First-principles data

Calculations on the (110) surface plane of orthorhombic GeLi₂O₃ (No. 36) (film 9.5 angstroms in thickness) with SevenNet-l3i5 (machine-learned potential) yield a surface energy of 0.9 J/m2.

With PET-OMat-S (machine-learned potential), we obtain for monoclinic GeNi₂Pt₂Si₃ (No. 6) a volume of 14 Å³ per atom.

With GGA-PBE, we obtain for Nb substituting for W in W2MoSi6 (Fmmm) (1 in 6) a ΔE_sub of -0.4 eV.

Experiment gives CuI (F-43m) an ionisation energy of 6 eV (photoemission threshold). With HSE, we obtain for a free-standing 2D crystal of trigonal CuI (No. 156) (1-layer slab) an ionization potential of 5.6 eV.

With PET-OMat-S (machine-learned potential), we obtain for orthorhombic Al₂As₂In₃Sb₃ (No. 44) a volume of 31 Å³ per atom.

With optB86b-vdW, we obtain for the (110) surface plane of tetragonal GeSiW (No. 107) (film 13.9 angstroms in thickness) a work function φ of 4.6 eV.

With PBEsol+D3(BJ), we obtain for trigonal AlAs₆Ga₃In₂ (No. 157) (remark: doubtful: the gap is so narrow that the bands may be crossed or inverted) a calculated VBM–CBM gap of 0.0 eV.

With HSEsol, we obtain for rhombohedral AlO₆Sc₃ (No. 146) a calculated max. energy gap near E_F of 6.247 eV and a calculated energy of the lowest unoccupied state relative to the highest occupied state of 6.247 eV.

With GGA-PBE, we obtain for zirconium substituting for aluminum in α-Al₂O₃ (substituted fraction x = 1/16) a net spin magnetic moment per cell of 1 Bohr magnetons and a maximum local spin moment of 0.560 Bohr magnetons.

With MACE-MPA-0 (machine-learned potential), we obtain for a neutral oxygen self-interstitial in monoclinic Ba₂BiO₆Ta (No. 6) (supercell size: 30 atoms, reference: pure elements) a defect formation energy of -1.0 eV.

With GGA-PBEsol, we obtain for the (11-20) surface plane of rhombohedral C₂TaTi (No. 166) (film 9.3 angstroms in thickness) a work function φ of 4.1 eV.

Calculations on scandium substituting for titanium in orthorhombic CoNiSi₈Ti₂ (No. 65) (substituted fraction x = 1/4) with GGA-PBE yield a ΔE_sub of 0.2 eV.

With CHGNet 0.3.0 (machine-learned potential), we obtain for the (11-20) surface plane of rhombohedral Al₅As₃P₂ (No. 160) (film 4.0 angstroms in thickness) a surface energy of 0.5 J/m2.

With vdW-DF-cx, we obtain for the (0001) surface plane of ilmenite CdO₃Sn (film 10.0 angstroms in thickness) an ionization potential of 6.4 eV.

Calculations on a sheet of NiSe (P4/nmm) (2 layers) with PBE+D3(BJ) yield a work function φ of 4.9 eV.

Calculations on a neutral nickel self-interstitial in rhombohedral CoNi₂O₆Te (No. 146) (40-atom simulation cell) with GGA-PBE (remark: doubtful) yield a calculated energy of the lowest unoccupied state relative to the highest occupied state of 0.078 eV.

Calculations on tetragonal LuNbO₄ (No. 141) with r²SCAN yield an E_f of -3.3 eV per atom.

Calculations on a sheet of In3GaTeSe3 (Cm) (1 layer) with optB88-vdW yield a calculated VBM–CBM gap of 1.6 eV.

Calculations on orthorhombic BiClSe (No. 62) with MACE-MPA-0+D3(BJ) (machine-learned potential) yield a volume of 28 Å³ per atom.

Calculations on the (11-20) surface plane of trigonal Al₂GaP₃ (No. 156) (film 5.8 angstroms in thickness) with GGA-PBE yield a CBM depth below vacuum of 5.1 eV.

With GGA-PBEsol, we obtain for the (110) surface plane of monoclinic Si₃Sn (No. 12) (H-terminated 3.9 Å slab) a calculated VBM–CBM gap of 2.9 eV.

Calculations on the (010) surface of HfIn (Pnma) (6.1 Å film) with GGA-PBEsol yield a work function φ of 4.4 eV.

Calculations on orthorhombic MnSe₃Th (No. 63) with GGA-PBEsol (remark: not the ground state) yield a DOS within ~0.4 eV of E_F of 0.246 states/eV per atom, a spin polarization ratio near the Fermi energy of 31.86 % and a maximum local spin moment of 4.013 Bohr magnetons.

Calculations on the (010) surface plane of β-P₂W (film 11.1 angstroms in thickness) with revPBE yield a work function φ of 4.7 eV.

Calculations on CaCdSn2O6 (R3) with mBJ yield an average electron effective mass of 0.37 m_e.

With PET-MAD-S 1.6 (machine-learned potential), we obtain for zirconium substituting for scandium in B2 AlSc (substituted fraction x = 1/16) a ΔE_sub of 0.2 eV.

With EAM (force field), we obtain for monoclinic Co₂FePt (No. 12) a volume of 12 Å³ per atom.

With GW (G₀W₀@PBEsol), we obtain for cubic BaO₆SnSrTi (No. 216) a calculated VBM–CBM gap of 4.6 eV.

Calculations on GaBi2AlO6 (R3) with SevenNet-l3i5 (machine-learned potential) yield a volume of 12 Å³ per atom.

When Ge (diamond cubic, Fd-3m) is measured, the vacancy formation energy is 2 eV (approximate, charged vacancies, quenching). With PET-OMat-S (machine-learned potential), we obtain for a neutral Ge vacancy in hexagonal-diamond Ge (P63/mmc) (48-atom cell, from the pure elements) a defect formation energy of 2.4 eV.

With GGA-PBEsol, we obtain for the (10-10) surface of TaMoN2 (P-3m1) (7.5 Å film) a DOS within ~0.2 eV of E_F of 0.434 states/eV per atom.

With rev-vdW-DF2, we obtain for a neutral carbon interstitial defect in trigonal Ge₂Ta (No. 153) (Ta-rich case, periodic cell with 27 atoms) (remark: doubtful: it includes the strain energy of another functional's geometry) a defect formation energy of 3.6 eV.